Computed values

Formula	Symmetry	System	Method	Remark	γ_surf [J/m^2]
InGa3N4	Pmn21	(010) surface	r²SCAN	-	1.68
nickel sesquioxide (Ni2O3)	R-3	(10-17) surface	r2SCAN+U	-	1.41
Ta2As(001) surface	P4/nmm	-	r2SCAN+rVV10	-	0.45
LaNdRhIrO6(111) surface	P21	-	r²SCAN	may be polar	1.76
ordered ScTe0.8Se0.2(001) surface	I4/mmm	-	r2SCAN+rVV10	-	0.31
Zn3Si2O7(001) surface	P21	-	r²SCAN	-	0.97
Ga4SnS4	Pa-3	(210) surface	r²SCAN	-	0.69
Cs2Te2S(010) surface	Cc	-	r2SCAN+rVV10	-	0.25
CsK2P(21-30) surface	P63mc	-	r2SCAN+rVV10	-	0.32
Mg2Zn3Ga(10-13) surface	P63/mmc	-	r²SCAN	-	0.83
Ca2Fe3Sb(PO4)6	R3	(01-12) surface	r2SCAN+U	may be polar	0.89
Ag2GaBTe4(110) surface	I-4	-	r²SCAN	-	0.26